Computed values

| compound | system | theory | remark | result |
|---|---|---|---|---|
| (2×1) Si₀.₅Ge₀.₅(100) with one hydrogen atom chemisorbed on each atom of the surface dimers | etch step (*GeH)(*Si)2SiF + HF(g) → (*Si)2SiF2 + *GeH2 (HF breaking the Si-Ge dimer bond), at the Si that starts bonded to F at 1.62, Si at 2.35, Si at 2.36 and Ge at 2.46 Å, whose 2.46 Å bond breaks, 1.22 nm² cell | r2SCAN+rVV10 | one random arrangement of the alloy | length of the newly formed Si–F bond in the product 1.60 Å; length of the newly formed Ge–H bond in the product 1.52 Å |
| a-SiO₂ (4.1 Si-CH₃/nm²) | etch step (*O)3Si(CH3) + HF(g) + HF(g) → (*O)2SiF(CH3) + *OH + HF(g) (HF breaking the Si-O back bond, with a second HF as the proton's relay), at the Si that starts bonded to O at 1.61, O at 1.64, O at 1.66 and C at 1.84 Å, whose 1.66 Å bond breaks, 1.45 nm² cell | r2SCAN+rVV10 | may include the release of crowding strain; one patch of a glass that a learned potential made; one site of one small amorphous model | length of the newly formed Si–F bond in the product 1.59 Å; length of the newly formed O–H bond in the product 0.97 Å |
| β-Si3N4(0001) with 6.0 NH2 and 6.0 NH per nm² | etch step (*N)2(*NH)SiF + FNO(g) → (*N)2SiF2 + *NH(NO) (FNO breaking the Si-N back bond (to *NH)), 1.50 nm² cell | r2SCAN+rVV10 | - | length of the newly formed Si-F bond in the product 1.63 Å; length of the new N-N bond in the product 1.33 Å |
| H-terminated Si(110) (one H per surface Si atom) | etch step (*Si)(*SiH)2SiF + HF(g) → (*SiH)2SiF2 + *SiH (HF breaking the Si-Si back bond), 1.25 nm² cell | r2SCAN+rVV10 | - | length of the newly formed Si–F bond in the product 1.60 Å; length of the newly formed Si–H bond in the product 1.49 Å |